formula & space group & method & formation energy from the elements [eV atom⁻¹] \\
\hline
Bi$_4$Se$_3$ & R$\bar{3}$m & DFT-PBEsol & -0.27 \\
chalcopyrite MgSnAs$_2$ & - & DFT-r2SCAN & -0.41 \\